Computed values

reaction Ir(hfac)(CO)2* → Ir(CO)2* + hfac* on Ir(211) precovered with 5.5 H per nm², 1.82 nm² cell, hfac: hexafluoroacetylacetonate / RPBE//rev-vdW-DF2 / forward activation barrier from the adsorbed reactant: 0.10 eV / apparent activation energy relative to the gas-phase reactant: -0.10 eV / coverage-induced shift of the transition-state energy from its clean-surface value, both relative to the gas phase: 1.47 eV
dissociation of Al(CH3)3* into Al(CH3)2* and CH3* on the Ru(10-15) surface precovered with CH3 at 7.4 nm⁻², supercell area of 1.35 nm² / rev-vdW-DF2 (remark: this method missed its lab check on clean surfaces' barriers; a bond is so stretched that an adsorbate may be little more than its pieces; the layer rearranges into a higher form than its reference, and a lower one may exist; an adsorbed state may be short-lived) / forward activation barrier from the adsorbed reactant: 0.21 eV